monoclinic SrGaTaO<sub>5</sub> (C2/c); DFT (r2SCAN); mean on site force constant (Sr) 118 N/m; mean on site force constant (Ga) 365 N/m; mean on site force constant (Ta) 498 N/m; mean on site force constant (O) 230 N/m
monoclinic Sr<sub>3</sub>Al<sub>2</sub>P<sub>4</sub> (C2/c); DFT (r2SCAN); rms displacement at 298 K (P, a) 0.089 Å; rms displacement at 298 K (P, b) 0.082 Å; rms displacement at 298 K (P, c) 0.099 Å
rhombohedral Mg<sub>4</sub>ZnSe<sub>5</sub> (R3m); r²SCAN+rVV10 and r²SCAN; mean longitudinal polar phonon 39 meV
LuFe2B2 (I4/mmm); DFT (PBEsol); phonon-limited resistivity at 300 K 30.0 μΩ cm
Nb2FeNiSn2 (I-42d); DFT (r2SCAN); largest longitudinal e 1.88 C/m²; largest longitudinal d 13.5 pC/N; largest shear d 26.5 pC/N; size of hydrostatic d 0.0 pC/N; largest longitudinal g 35.9 mV m/N; largest thickness coupling k2 3.9 %
rhombohedral MgZrO<sub>3</sub> (R3c); DFT (r2SCAN); nearest neighbours (Zr–O) 2.04 Å; nearest neighbours (Mg–O) 2.05 Å
monoclinic InSbSe (Cm); r²SCAN+rVV10; nearest neighbours (In–Se) 2.64 Å; nearest neighbours (In–Sb) 2.81 Å
orthorhombic SrCa<sub>3</sub>Si<sub>2</sub> (Pmc2<sub>1</sub>), at 300 kelvin; DFT (r2SCAN); median free path (heat carriers) 18 nm; median speed (heat carriers) 2.6 km/s; median lifetime (heat carriers) 6.6 ps